r2SCAN+U and HSE06 gives FeMn2O6Ta (#146) (remark: signs depend on the cell's orientation) a piezoelectric stress coefficient (e11) of -0.03 C/m², a piezoelectric stress coefficient (e14) of 0.20 C/m², a piezoelectric stress coefficient (e15) of 1.04 C/m², a piezoelectric stress coefficient (e22) of 0.61 C/m², a piezoelectric stress coefficient (e31) of 0.30 C/m² and a piezoelectric stress coefficient (e33) of 2.00 C/m². r2SCAN+rVV10 and r2SCAN gives Mg3O12Si4 (#9) (remark: signs depend on the cell's orientation) a piezoelectric stress coefficient (e31) of 0.01 C/m², a piezoelectric stress coefficient (e32) of 0.00 C/m², a piezoelectric stress coefficient (e33) of 0.01 C/m² and a piezoelectric stress coefficient (e35) of 0.01 C/m². r2SCAN gives CaN4P2 (#9) (remark: signs depend on the cell's orientation) a piezoelectric stress coefficient (e31) of -0.80 C/m², a piezoelectric stress coefficient (e32) of -0.33 C/m², a piezoelectric stress coefficient (e33) of 0.47 C/m² and a piezoelectric stress coefficient (e35) of 0.20 C/m². r2SCAN gives CdZn3Se4 (P-43m) (remark: signs depend on the cell's orientation) a piezoelectric stress coefficient (e14) of 0.06 C/m². r2SCAN predicts that BeP2 (beryllium diphosphide) (#92) (remark: signs depend on the cell's orientation) has a piezoelectric stress coefficient (e14) of 0.00 C/m². r2SCAN predicts that AlLaMoO6 (#149) (remark: signs depend on the cell's orientation) has a piezoelectric stress coefficient (e14) of -1.06 C/m² and a piezoelectric stress coefficient (e22) of 0.06 C/m². r2SCAN+U and HSE06 gives CrO7P2 (#4) (remark: signs depend on the cell's orientation) a piezoelectric stress coefficient (e14) of 0.03 C/m², a piezoelectric stress coefficient (e16) of -0.25 C/m², a piezoelectric stress coefficient (e21) of 0.10 C/m², a piezoelectric stress coefficient (e22) of -0.04 C/m², a piezoelectric stress coefficient (e23) of 0.38 C/m² and a piezoelectric stress coefficient (e25) of 0.08 C/m². r2SCAN predicts that half-Heusler NbRuSb (F-43m) (remark: signs depend on the cell's orientation) has a piezoelectric stress coefficient (e14) of -1.47 C/m².